Computed values

| crystal | system | theory | remark | result |
|---|---|---|---|---|
| HN(CH3)2 adsorbed on the Si-terminated (112) surface of tetragonal MoSi2 precovered with Si at 14.5 nm⁻² | surface cell area 1.24 nm² | rev-vdW-DF2 | this method missed its lab check on clean surfaces; the surface itself rearranges; the layer rearranges into a higher form than its reference, and a lower one may exist; the layer is metastable | surface binding energy of the adsorbate, Eb (negative if bound) -1.39 eV; coverage-induced change in adsorption energy from the clean surface (positive if weaker) 0.02 eV |
| hydroxylated m-ZrO2(-111), bridging OH coverage 4.5 nm⁻² | bis(ethylcyclopentadienyl)ruthenium adsorbed on a full inhibitor layer of butylphosphonic acid (bound by BuPO3H2 + OH* → PC4H10O3* + H2O; 4.5 per nm²), 1.33 nm² supercell | rev-vdW-DF2//r2SCAN+rVV10 | not checked against measurements; the reference layer relaxed to a lower form | E_ads of the molecule (negative = bound) -0.71 eV |